{"compound": "zinc-blende GaP", "space_group": "F-43m", "system": "As on Ga's site, in its lowest form at each charge", "method": "DFT-r2SCAN", "remark": "the same atoms are lower as another defect; not checked against measurements", "(2+/1+) defect level above the top of the valence band [eV]": 0.42, "pressure coefficient of ε(+2/+1) − EV [meV/GPa]": 11, "pressure dependence of the (+2/+1) level depth below EC, d(EC − ET)/dP [meV/GPa]": -30}
{"compound": "dimerized Si(100) slab (2×1 reconstruction, one terminal H per dimer atom)", "system": "band of the N-C stretch of CH3 bonded to N (one mode per cell) at the reacting site after the step Si-H* + Hf(NEtMe)4 → Si-NEtMe* + HfH(NEtMe)3, computational cell 1.2 nm² in area", "method": "r2SCAN+rVV10", "remark": "not checked against measurements; the product may have lower forms", "IR intensity per cell with the field normal to the surface [km/mol]": 24}
{"compound": "Se substituting for S beside an empty S site in the other S sublayer of an unsupported 2H-WS2 monolayer", "method": "DFT-HSE06", "remark": "not checked against measurements", "neutral-defect formation energy with μ_Se from solid Se and μ_S from α-S [eV]": 3.52}
{"compound": "Co(0001) + 10.7 F nm⁻² (terrace)", "system": "etch step *CoF + *F → CoF2(g) (the Co is an adatom, and takes F from the terrace), periodic surface cell, 0.84 nm² in area", "method": "r2SCAN+rVV10", "remark": "not checked against measurements; the open-shell product is less sure", "reaction energy with the separated products as the final state [eV]": 1.80, "energy change on desorption of the gaseous product [eV]": 2.20, "desorption energy of the gaseous product relative to its most stable adsorbed state found [eV]": 2.31}
{"compound": "reaction Ir(Me-amd)(CO)2* → Ir(CO)2* + Me-amd* on Ir(111) precovered with 5.6 CO per nm²", "system": "1.61 nm² cell, Me-amd: N,N'-dimethylacetamidinate", "method": "harmonic transition-state theory on RPBE//rev-vdW-DF2", "remark": "a lower path may have been missed; DFT didn't follow the whole path; may be too fast, as any rise to the separated fragments isn't counted; the reactant is unbound in this method, so this means little", "log10 of the forward rate coefficient in s⁻¹ at 200 °C": -0.1, "log10 of the forward rate coefficient in s⁻¹ at 300 °C": 2.0, "log10 of the forward rate coefficient in s⁻¹ at 400 °C": 3.5}
{"compound": "aqueous Si-Ge scission with HF as the etching species (Si(OH)3-Ge(GeH3)3 cluster for SiGe)", "system": "1 M etchant, 3 more waters treated explicitly, associative channel", "method": "LC-ωPBE-D3(BJ)/SMD//B3LYP-D4", "remark": "this method missed its lab check", "ΔG of the reactant complex vs. separated reactants (25 °C) [kJ mol⁻¹]": 12.9, "Gibbs energy change at 25 °C on going from the separated reactants to transition state 1 (Si-F formation accompanied by 2 H transfers) [kJ mol⁻¹]": 51.1, "G_rel of the 1st intermediate (adduct, T = 25 °C, referenced to separated reactants) [kJ mol⁻¹]": 47.4, "free energy of the second transition state (Si–Ge bond breaking) relative to the isolated reactants at 25 °C [kJ mol⁻¹]": 64.7, "G(INT2) − G(separated reactants) at 25 °C (bond broken, new group on the center) [kJ mol⁻¹]": 48.6, "relative Gibbs energy of the third transition state (hydrogen transfer, 25 °C, separated reactants = 0) [kJ mol⁻¹]": 42.8}
{"compound": "Ta (tantalum)", "space_group": "P4_2/mnm, no. 136", "system": "diffusion of interstitial Cr", "method": "DFT-r2SCAN", "q_Bader(Cr) at the transition state [e]": -0.70, "Cr magnetic moment at the saddle point [Bohr magnetons]": 0, "V_rel (saddle point) [Å³]": 16.4, "minimum Cr-Ta distance at the transition state [Å]": 2.11}
{"compound": "non-crystalline In2O3", "system": "In atom (bonded to 6 O; 3.24 Å from the defect) at two interstitial H from a split H2 (charge 0; as one H on metal and a hydroxyl; the metals nearest to either H are In at 1.7 Å, In at 2.7 Å, In at 2.8 Å, In at 2.9 Å and In at 3.2 Å)", "method": "LAK on r2SCAN geometries", "remark": "such values missed their lab check, which had only other elements; a learned potential made the glass; includes a lasting rearrangement of the glass", "nuclear quadrupole interaction constant C_Q(¹¹⁵In) [MHz]": -279}